First-principles data

## La–Hg pair (neutral atoms, isolated), lowest electronic state found, head-on collision, by centre-of-mass energy
scalar-relativistic MP2 results
remark: not checked against measurements
distance of closest approach (at 1 eV): 2.437 Å
distance of closest approach (at 3 eV): 2.211 Å
distance of closest approach (at 10 eV): 1.905 Å
distance of closest approach (at 30 eV): 1.608 Å
distance of closest approach (at 100 eV): 1.296 Å
distance of closest approach (at 300 eV): 1.041 Å

## H–Sr pair (neutral atoms, isolated), lowest electronic state found, head-on collision, by centre-of-mass energy
scalar-relativistic LDA results
remark: not checked against measurements
distance of closest approach (at 1000 eV): 0.1772 Å
distance of closest approach (at 3000 eV): 0.0933 Å

## Mo–Ta pair (neutral atoms, isolated), lowest electronic state found, head-on collision, by centre-of-mass energy
scalar-relativistic LDA results
remark: not checked against measurements; lacks spin-orbit coupling, which matters here
distance of closest approach (at 1 eV): 1.598 Å
distance of closest approach (at 3 eV): 1.562 Å
distance of closest approach (at 10 eV): 1.476 Å
distance of closest approach (at 30 eV): 1.339 Å
distance of closest approach (at 100 eV): 1.136 Å

## Cu–Ba pair (neutral atoms, isolated), lowest electronic state found, head-on collision, by centre-of-mass energy
scalar-relativistic r²SCAN results
remark: not checked against measurements
distance of closest approach (at 1000 eV): 0.642 Å
distance of closest approach (at 3000 eV): 0.4592 Å

## Rb–Xe pair (neutral atoms, isolated), lowest electronic state found, head-on collision, by centre-of-mass energy
scalar-relativistic CCSD(T) results
remark: not checked against measurements
distance of closest approach (at 1 eV): 2.836 Å
distance of closest approach (at 3 eV): 2.480 Å
distance of closest approach (at 10 eV): 2.077 Å
distance of closest approach (at 30 eV): 1.696 Å
distance of closest approach (at 100 eV): 1.292 Å
distance of closest approach (at 300 eV): 0.973 Å

## Cl–Co pair (neutral atoms, isolated), lowest electronic state found, head-on collision, by centre-of-mass energy
scalar-relativistic CCSD(T) results
remark: not checked against measurements
distance of closest approach (at 1 eV): 1.570 Å
distance of closest approach (at 3 eV): 1.499 Å
distance of closest approach (at 10 eV): 1.347 Å
distance of closest approach (at 30 eV): 1.141 Å
distance of closest approach (at 100 eV): 0.884 Å
distance of closest approach (at 300 eV): 0.687 Å

## Mn–La pair (neutral atoms, isolated), lowest electronic state found, head-on collision, by centre-of-mass energy
scalar-relativistic MP2 results
remark: not checked against measurements
distance of closest approach (at 100 eV): 1.059 Å
distance of closest approach (at 300 eV): 0.850 Å
distance of closest approach (at 1000 eV): 0.620 Å
distance of closest approach (at 3000 eV): 0.4458 Å

## Se–Lu pair (neutral atoms, isolated), lowest electronic state found, head-on collision, by centre-of-mass energy
scalar-relativistic PBE0 results
remark: not checked against measurements
distance of closest approach (at 1 eV): 1.834 Å
distance of closest approach (at 3 eV): 1.773 Å
distance of closest approach (at 10 eV): 1.631 Å
distance of closest approach (at 30 eV): 1.419 Å
distance of closest approach (at 100 eV): 1.142 Å
distance of closest approach (at 300 eV): 0.901 Å

## Ti–Rh pair (neutral atoms, isolated), lowest electronic state found, head-on collision, by centre-of-mass energy
scalar-relativistic CCSD(T) results
remark: not checked against measurements
distance of closest approach (at 30 eV): 1.221 Å
distance of closest approach (at 100 eV): 1.004 Å
distance of closest approach (at 300 eV): 0.800 Å
distance of closest approach (at 1000 eV): 0.592 Å
distance of closest approach (at 3000 eV): 0.4072 Å

## As–W pair (neutral atoms, isolated), lowest electronic state found, head-on collision, by centre-of-mass energy
scalar-relativistic PBE0 results
remark: not checked against measurements
distance of closest approach (at 300 eV): 0.899 Å
distance of closest approach (at 1000 eV): 0.668 Å
distance of closest approach (at 3000 eV): 0.4941 Å

## Li–Na pair (neutral atoms, isolated), lowest electronic state found, head-on collision, by centre-of-mass energy
scalar-relativistic Hartree-Fock results
remark: not checked against measurements
distance of closest approach (at 1000 eV): 0.1812 Å
distance of closest approach (at 3000 eV): 0.0927 Å

## Na–Mo pair (neutral atoms, isolated), lowest electronic state found, head-on collision, by centre-of-mass energy
scalar-relativistic Hartree-Fock results
remark: not checked against measurements
distance of closest approach (at 1 eV): 2.369 Å
distance of closest approach (at 3 eV): 1.998 Å
distance of closest approach (at 10 eV): 1.603 Å
distance of closest approach (at 30 eV): 1.293 Å
distance of closest approach (at 100 eV): 0.968 Å
distance of closest approach (at 300 eV): 0.702 Å

## He–Mg pair (neutral atoms, isolated), lowest electronic state found, head-on collision, by centre-of-mass energy
scalar-relativistic Hartree-Fock results
remark: not checked against measurements
distance of closest approach (at 1000 eV): 0.1528 Å
distance of closest approach (at 3000 eV): 0.0742 Å

## an isolated pair of neutral Rb and Re atoms, lowest electronic state found, head-on collision, by centre-of-mass energy
scalar-relativistic ωB97M-V results
remark: not checked against measurements; lacks spin-orbit coupling, which matters here
distance of closest approach (at 1 eV): 2.443 Å
distance of closest approach (at 3 eV): 2.111 Å
distance of closest approach (at 10 eV): 1.754 Å
distance of closest approach (at 30 eV): 1.484 Å
distance of closest approach (at 100 eV): 1.189 Å

## an isolated pair of neutral Fe and Lu atoms, lowest electronic state found, head-on collision, by centre-of-mass energy
scalar-relativistic ωB97M-V results
remark: not checked against measurements
distance of closest approach (at 1 eV): 1.844 Å
distance of closest approach (at 3 eV): 1.680 Å
distance of closest approach (at 10 eV): 1.463 Å
distance of closest approach (at 30 eV): 1.260 Å
distance of closest approach (at 100 eV): 1.032 Å
distance of closest approach (at 300 eV): 0.832 Å

## Hg–Bi pair (neutral atoms, isolated), lowest electronic state found, head-on collision, by centre-of-mass energy
scalar-relativistic Hartree-Fock results
remark: not checked against measurements
distance of closest approach (at 300 eV): 1.086 Å
distance of closest approach (at 1000 eV): 0.820 Å
distance of closest approach (at 3000 eV): 0.611 Å

## an isolated pair of neutral O and Pd atoms, lowest electronic state found, head-on collision, by centre-of-mass energy
scalar-relativistic LDA results
remark: not checked against measurements
distance of closest approach (at 1000 eV): 0.4498 Å
distance of closest approach (at 3000 eV): 0.2926 Å

## Tc–Ag pair (neutral atoms, isolated), lowest electronic state found, head-on collision, by centre-of-mass energy
scalar-relativistic CCSD(T) results
remark: not checked against measurements; less sure, as one determinant describes the pair poorly
distance of closest approach (at 10 eV): 1.704 Å
distance of closest approach (at 30 eV): 1.445 Å
distance of closest approach (at 3000 eV): 0.4949 Å

## Cd–Hf pair (neutral atoms, isolated), lowest electronic state found, head-on collision, by centre-of-mass energy
scalar-relativistic CCSD(T) results
remark: not checked against measurements; lacks spin-orbit coupling, which matters here
distance of closest approach (at 1 eV): 2.352 Å
distance of closest approach (at 3 eV): 2.122 Å
distance of closest approach (at 10 eV): 1.818 Å
distance of closest approach (at 30 eV): 1.515 Å
distance of closest approach (at 100 eV): 1.212 Å

## K–Ti pair (neutral atoms, isolated), lowest electronic state found, head-on collision, by centre-of-mass energy
scalar-relativistic r²SCAN results
remark: not checked against measurements
distance of closest approach (at 1000 eV): 0.4789 Å
distance of closest approach (at 3000 eV): 0.3157 Å

## Ni–Tc pair (neutral atoms, isolated), lowest electronic state found, head-on collision, by centre-of-mass energy
scalar-relativistic r²SCAN results
remark: not checked against measurements
distance of closest approach (at 1000 eV): 0.603 Å
distance of closest approach (at 3000 eV): 0.4267 Å

## C–Cl pair (neutral atoms, isolated), lowest electronic state found, head-on collision, by centre-of-mass energy
scalar-relativistic CCSD(T) results
remark: not checked against measurements
distance of closest approach (at 1 eV): 1.237 Å
distance of closest approach (at 3 eV): 1.191 Å
distance of closest approach (at 10 eV): 1.086 Å
distance of closest approach (at 30 eV): 0.937 Å
distance of closest approach (at 100 eV): 0.728 Å
distance of closest approach (at 300 eV): 0.4952 Å

## Co–Ir pair (neutral atoms, isolated), lowest electronic state found, head-on collision, by centre-of-mass energy
scalar-relativistic r²SCAN results
remark: not checked against measurements
distance of closest approach (at 300 eV): 0.856 Å
distance of closest approach (at 1000 eV): 0.648 Å
distance of closest approach (at 3000 eV): 0.4733 Å

## Sb–Ba pair (neutral atoms, isolated), lowest electronic state found, head-on collision, by centre-of-mass energy
scalar-relativistic ωB97M-V results
remark: not checked against measurements
distance of closest approach (at 1 eV): 2.341 Å
distance of closest approach (at 3 eV): 2.199 Å
distance of closest approach (at 10 eV): 1.948 Å
distance of closest approach (at 30 eV): 1.657 Å
distance of closest approach (at 100 eV): 1.316 Å
distance of closest approach (at 300 eV): 1.022 Å